Simulation summary

The etch step (*O)3Si(OH) + HF(g) + HF(g) → (*O)2SiF(OH) + *OH + HF(g) (HF breaking the Si-O back bond, with a second HF as the proton's relay) on OH-terminated a-SiO2, 4.1 OH/nm² (at a site where one Si atom starts bonded to O at 1.59, O at 1.61, O at 1.64, O at 1.65 Å, 1.45 nm² cell) was studied in ωB97M-V//r2SCAN+rVV10 (remark: not checked against measurements; one patch of a glass that a learned potential made; one site of one small amorphous model; the surface is metastable, as it has a lower form), where its co-adsorption energy of both molecules before reaction (negative if bound) equals -1.27 eV.